Calculated properties

formula	space group	case	method	remark	log10 of the solubility in Cl atoms per host atom (100 °C)	log10 of the solubility in Cl atoms per host atom (400 °C)	log10 of the solubility in Cl atoms per host atom (800 °C)
Ti	P63/mmc	interstitial Cl, under 1 bar of Cl2, if no compound forms	RPBE on rescaled r2SCAN geometries	not checked against measurements	-5.4	-5.2	-5.0